Calculated properties

crystal  symmetry  system  method  N(E) within ~0.2 eV of EF [states/eV per atom]  spin polarization P close to the Fermi level [%]  maximum site-projected spin moment [Bohr magnetons]
Ti3VCo4  P4/mmm  (110) surface, 6.2 Å film  PBEsol  0.903  11.27  0.520
Fe4PdNi5 (110) surface  Pmmm, orthorhombic  6.1 Å thick  HSE03  0.376  -31.52  3.344